{"compound": "Cs2TaClBr5", "space_group": "I4mm", "system": "Nb substituting for Ta, 1 in 4", "method": "r²SCAN", "density of states within about 0.4 eV of the Fermi level [states/eV per atom]": 0.804}
{"compound": "TiWZrHfTe8", "space_group": "#5", "method": "r2SCAN+rVV10", "density of states within about 0.4 eV of the Fermi level [states/eV per atom]": 0.516, "energy of mixing from Zr2WTiTe8 and Hf2WTiTe8 in the C2/m structure [meV/atom]": -0.196}
{"compound": "Bi2SnGa2", "space_group": "#139", "method": "GGA-PBEsol", "density of states within about 0.4 eV of the Fermi level [states/eV per atom]": 0.531}
{"compound": "ordered ZrPtS0.5Se3.5", "space_group": "#156", "system": "Bi_Se (site 3 of 7), 1/21 substitution", "method": "optB88-vdW", "density of states within about 0.4 eV of the Fermi level [states/eV per atom]": 0.261}
{"compound": "rock salt scandium monosulfide", "space_group": "#225", "system": "B_S, 1/16 substitution", "method": "HSE", "density of states within about 0.4 eV of the Fermi level [states/eV per atom]": 0.428}
{"compound": "Ni2MoSi3", "space_group": "#160", "system": "Nb_Mo, 1/4 substitution", "method": "BEEF-vdW", "density of states within about 0.4 eV of the Fermi level [states/eV per atom]": 0.434}
{"compound": "ordered In0.5Ga1.5NAs", "space_group": "#6", "system": "neutral V_As (next to 4 Ga), supercell of 32 atoms", "method": "LDA", "density of states within about 0.4 eV of the Fermi level [states/eV per atom]": 0.096}
{"compound": "SnZnCa", "space_group": "#36", "method": "BEEF-vdW", "density of states within about 0.4 eV of the Fermi level [states/eV per atom]": 0.136}
{"compound": "Ga3La", "space_group": "#194", "system": "neutral V_La, supercell of 24 atoms", "method": "vdW-DF3-opt2", "density of states within about 0.4 eV of the Fermi level [states/eV per atom]": 0.433}
{"compound": "Hf2S (dihafnium sulfide)", "space_group": "#194", "system": "Co_Hf, 1/16 substitution", "method": "HSE", "density of states within about 0.4 eV of the Fermi level [states/eV per atom]": 0.199, "spin polarisation near the Fermi level [%]": -4.61, "net spin moment of the cell [μB]": 2.235, "largest spin moment on one atom [μB]": 2.290}
{"compound": "Pd8Zn2P", "space_group": "P4/mmm", "system": "neutral Pd-on-Zn antisite, 44-atom cell", "method": "r2SCAN+D3(BJ)-ATM", "density of states within about 0.4 eV of the Fermi level [states/eV per atom]": 0.620}
{"compound": "Ga2IrO6", "space_group": "#58", "method": "r²SCAN", "density of states within about 0.4 eV of the Fermi level [states/eV per atom]": 0.445}
{"compound": "AuPd2RhSc4", "space_group": "#166", "system": "neutral V_Rh, supercell of 32 atoms", "method": "HSEsol", "density of states within about 0.4 eV of the Fermi level [states/eV per atom]": 0.489}
{"compound": "In2Zr8C3N3", "space_group": "#164", "system": "neutral V_C (site 2 of 2), supercell of 48 atoms", "method": "r²SCAN", "density of states within about 0.4 eV of the Fermi level [states/eV per atom]": 0.316}
{"compound": "AuPtRhTi", "space_group": "#119", "system": "Ga_Au, 1/8 substitution", "method": "HSE", "density of states within about 0.4 eV of the Fermi level [states/eV per atom]": 0.350}
{"compound": "Ga2VNb3C2", "space_group": "#156", "system": "Al_Ga (next to 6 Ga, 3 Nb and 3 V), 1/8 substitution", "method": "r²SCAN", "density of states within about 0.4 eV of the Fermi level [states/eV per atom]": 0.437}
{"compound": "Ta3W13", "space_group": "Amm2", "system": "neutral Ta vacancy (next to 1 Ta and 7 W), 32-atom cell", "method": "r²SCAN", "density of states within about 0.4 eV of the Fermi level [states/eV per atom]": 0.475}
{"compound": "AlGaNAs", "space_group": "#17", "system": "Se_As, 1/8 substitution", "method": "r²SCAN", "density of states within about 0.4 eV of the Fermi level [states/eV per atom]": 0.067}
{"compound": "SnTi35", "space_group": "#191", "method": "LDA", "density of states within about 0.4 eV of the Fermi level [states/eV per atom]": 1.198}
{"compound": "Ba2Rh5Ge4", "space_group": "Fmmm", "system": "neutral N interstitial, 33-atom cell", "method": "BEEF-vdW", "density of states within about 0.4 eV of the Fermi level [states/eV per atom]": 0.398}
{"compound": "In8N3Sb5", "space_group": "#8", "method": "GGA-PBEsol", "density of states within about 0.4 eV of the Fermi level [states/eV per atom]": 0.250}
{"compound": "Y4SiSb2", "space_group": "#122", "system": "Pb_Sb, 1/8 substitution", "method": "r²SCAN", "density of states within about 0.4 eV of the Fermi level [states/eV per atom]": 0.746}
{"compound": "Ni2ZrGe3", "space_group": "#139", "method": "r2SCAN+SOC", "density of states within about 0.4 eV of the Fermi level [states/eV per atom]": 0.386}
{"compound": "In5PdY3", "space_group": "#157", "system": "neutral V_In (12-fold site), supercell of 27 atoms", "method": "r²SCAN", "density of states within about 0.4 eV of the Fermi level [states/eV per atom]": 0.367}
{"compound": "ZnRuSr2O6", "space_group": "#12", "method": "LDA", "density of states within about 0.4 eV of the Fermi level [states/eV per atom]": 0.459, "spin polarisation near the Fermi level [%]": 37.28, "largest spin moment on one atom [μB]": 1.062}
{"compound": "W3VTa2", "space_group": "#123", "system": "neutral v_W (14-fold site), supercell of 24 atoms", "method": "GGA-PBEsol", "density of states within about 0.4 eV of the Fermi level [states/eV per atom]": 0.861}
{"compound": "Sc5Si6", "space_group": "#10", "system": "Zr_Sc (site 2 of 3), 1/20 substitution", "method": "r²SCAN", "density of states within about 0.4 eV of the Fermi level [states/eV per atom]": 0.406}
{"compound": "PdRhIr", "space_group": "#164", "system": "neutral V_Rh, supercell of 54 atoms", "method": "r²SCAN", "density of states within about 0.4 eV of the Fermi level [states/eV per atom]": 1.223}
{"compound": "Co7Ir", "space_group": "#225", "system": "Cu_Co (next to 12 Co), 1/28 substitution", "method": "HSE", "density of states within about 0.4 eV of the Fermi level [states/eV per atom]": 0.244, "spin polarisation near the Fermi level [%]": -38.30, "net spin moment of the cell [μB]": 58.05, "largest spin moment on one atom [μB]": 2.112}
{"compound": "SnIrNb6", "space_group": "#200", "method": "mBEEF", "density of states within about 0.4 eV of the Fermi level [states/eV per atom]": 1.019}
{"compound": "Ni3Ir", "space_group": "#123", "system": "Pt_Ir, 1/8 substitution", "method": "r²SCAN", "density of states within about 0.4 eV of the Fermi level [states/eV per atom]": 1.192, "spin polarisation near the Fermi level [%]": -45.31, "net spin moment of the cell [μB]": 22.9, "largest spin moment on one atom [μB]": 0.852}
{"compound": "BiSb2Te4", "space_group": "#166", "system": "neutral Sb_Te (3-fold site), supercell of 28 atoms", "method": "vdW-DF2", "remark": "doubtful", "density of states within about 0.4 eV of the Fermi level [states/eV per atom]": 0.397}